With PBE+U, we obtain for Fe2CaSrO5 [C2, No. 5] a largest atomic moment of 3.77 μB, a magnetisation of 0.00 T and a lead of parallel spins over the best other order of -275 meV per magnetic atom. Calculations on GeClF3 [R3m] with r2SCAN yield a volume of 21.8 Å³ per atom.